Computed values

With r²SCAN, we obtain for monoclinic Ga₂O₃ (#12) (β-Ga2O3 structure type with b < c < a and β = 104°, under (100) biaxial tension, equal in-plane strains, zero out-of-plane normal stress) an initial slope of the equibiaxial stress–strain curve of 264 GPa.